Formula  Symmetry  System  Theory  Remark  Result
EtOH adsorbed on bare zinc-blende ZnS(110)  -  associative (non-dissociative) adsorption at 0.82 nm⁻²  HSE06-D3//r2SCAN+rVV10  the same calculation in r2SCAN+rVV10 missed its lab check  adsorption energy (negative if bound) -1.05 eV
amorphous HfO2 with 6.7 F per nm²  -  Xe atom (no bond to the surface) of reacted XeF2 (split into Xe (with no bond to the surface) and 2 × F (on Hf)), coverage 0.84 per nm²  r2SCAN ΔSCF on r2SCAN+rVV10 geometries  its lab check passed, but had no case like this; one small patch, and a learned potential made the glass; the surface is metastable, as it has a lower form; other products may be lower  core-level Xe 3d5/2 binding energy (from the vacuum level of the adsorbate-free surface, calibrated to one measured line) 675.16 eV
polar orthorhombic HfO₂ (space group 29) with cation-site Gd at 6.25% and compensating O vacancies on 1.56% of the O sublattice  -  coherent with the (001) plane of the polar phase at -3% biaxial strain, in its own most stable orientation, one SQS supercell (Hf₃₀Gd₂O₆₃)  HSE06 on r2SCAN+rVV10 geometries  not checked against measurements; 4f levels left out  calculated band gap (counting any defect levels) 5.0 eV
gas-phase abstraction reaction of SiH(CH₃)₃ with NH₂ to give SiH(CH₂)(CH₃)₂ and NH₃  -  -  r2SCAN-D4//ωB97X-D3(BJ)  the same calculation in ωB97M-V missed its lab check on activation energies  activation enthalpy at 298 K (from separated reactants, doublet path) 11.2 kJ/mol
non-crystalline In–Ga–Zn oxide with [In]:[Ga]:[Zn] = 2:1:3  -  O atom (neighbours Ga at 2.01 Å (which has 4 O), Ga at 2.01 Å (4 O), Zn at 2.06 Å (4 O), Zn at 2.14 Å (4 O); 2.21 Å from the defect) at an O vacancy (charge +2; the missing O was bonded to 1 In, 1 Ga and 2 Zn; nearest metals Zn at 2.1 Å, Zn at 2.2 Å, In at 2.4 Å, Ga at 2.5 Å and In at 3.0 Å), spectrum broadened by 1 eV, photon energies calibrated using the experimental ZnO peak  r2SCAN with a full core hole  not checked against measurements; a learned potential made the glass  peak cross-section of the O K-edge absorption (the only peak) 1.83 Mb
titanium disilicide  Cmcm, no. 63  solute Zn atoms, chemical potentials bounded by the elemental phases or spontaneous vacancy formation, competing compounds not considered  r²SCAN  this method missed its lab check  equilibrium activation energy of diffusion by Si vacancies, from its most stable site (Ti-rich) 1.05 eV; equilibrium activation energy of diffusion by Si vacancies, from its most stable site (Si-rich) 1.75 eV
NH₃-assisted hydrolysis of the Si-H bond in Si(GeH₃)₃-H, a SiGe cluster model, in water  -  3 additional explicit H₂O, etchant at 1 mol L⁻¹, associative reaction path  B3LYP-D4/C-PCM  this method missed its lab check  Gibbs energy rise at 25 °C (between the two points that set ωB97M-V's barrier) 113.5 kJ/mol
ZrB2  P6/mmm  Pd migration by the vacancy mechanism, on Zr's site, paired with a vacancy of Zr  r²SCAN  not checked against measurements; may not be converged with the cell's size  solute-vacancy binding energy (positive if they attract) 0.16 eV